First-principles data

Within BEEF-vdW, HfZr3Zn2N2 (space group Cm) (remark: doubtful: it includes the strain energy of another functional's geometry) is found to have an alloy formation enthalpy from the R-3m parent compounds Hf2ZnN and Zr2ZnN of 0.427 meV/atom.